We ran r²SCAN with semicore states on an O atom (bonded to 1 Ga and 2 Zn at 1.84 to 1.93 Å) in low-density a-InGaZnO4 (ρ = 5.24 g/cm³) (pristine structure from quench run 2) (remark: such values missed their lab check; a learned potential made the glass) and found that its nuclear quadrupole coupling constant C_Q of ¹⁷O is 4.11 MHz.